a free-standing (001) film of 6 cation layers cut from monoclinic (P21/c) Hf0.5Zr0.5O2, Hf and Zr in alternate planes, in-plane lattice relaxed, with areas as cut, bare / r2SCAN+rVV10 (remark: not checked against measurements; the film left that phase as it relaxed, and what it became depends on the search; the k-mesh can miss a band edge) / ionisation energy (mean of both faces): 8.32 eV / electron affinity (mean of both faces): 3.51 eV / theoretical band gap (counting any surface states): 4.8 eV